compound  symmetry  system  functional  volume [Å³ per atom]
Sc$_3$CHS$_2$  R3m, #160  -  r2SCAN+rVV10  14
BeWB  I4$_1$md, #109  -  r2SCAN  9
PdCu$_2$Si  Pmmn, #59  spin polarisation off  r2SCAN  13
CrPt$_2$O$_7$  P$\bar{3}$, #147  -  r2SCAN+rVV10  12
Ru$_7$CrSi$_8$  R3, #146  -  r2SCAN  13
TiGe$_2$N$_4$  P$\bar{3}$m1, #164  -  r2SCAN  11
Cd$_3$Tl$_2$Te$_4$  Ibam, #72  -  r2SCAN+rVV10  33
WSnHfSe$_6$  P1, #1  -  r2SCAN+rVV10  27
SnZrGe$_2$  Cmcm, #63  -  r2SCAN  21
Ta$_2$Zr$_2$CoN$_6$  Pmmn, #59  -  r2SCAN  11
MgSc2TaS6  Pm  -  r2SCAN+rVV10  20
Be$_3$Te$_8$SeO$_{16}$F$_{12}$  Pm, #6  -  HSE06+D3  14
K$_3$MnGa$_2$O$_{10}$H$_4$  Cm, #8  -  r2SCAN  15
CrTiB$_3$  Cmcm, #63  -  r2SCAN  9
RuSi  P6$_3$/mmc, #194  -  r2SCAN+rVV10  17
InPdMgSb$_3$  P3m1, #156  -  r2SCAN+rVV10  27
Sc$_2$MnBaS$_5$  Pbam, #55  -  r2SCAN  23
ThCu$_6$O$_8$  Fm$\bar{3}$m, #225  -  r2SCAN  14
PtTaTe$_3$  C2/m, #12  -  r2SCAN+rVV10  26
NdFeTe3  C2/m  -  r2SCAN+rVV10  29
InZnTe  Amm2, #38  -  r2SCAN+rVV10  28
Bi$_2$Ge$_2$S$_5$  Pnma, #62  -  r2SCAN+rVV10  23
Zn$_4$CO  P2$_1$, #4  -  r2SCAN  14
GaZnSi$_2$P$_4$  C2, #5  -  r2SCAN+rVV10  19